DFT results

Au3NbS3Se (space group R3m) | DFT (PBEsol) | K<sub>0</sub> 41 GPa
cubic FeInRuTa (space group F-43m) | HSE12s | K<sub>0</sub> 226 GPa